DFT results

baddeleyite (zirconia), complex formed by Cl substituting for O and Nb substituting for Zr, charge -1, spin 1/2, on the O site with 3 Zr at a mean 2.09 Å, about C1 symmetry, nucleus: Zr with 7 O at 2.11 to 2.31 Å, 3.02 Å from the atom with the most spin
functional: DD-PBE0 on HSE06 geometries
remark: not checked against measurements
quadrupole interaction constant eQV_zz/h for zirconium-91: -11.0 MHz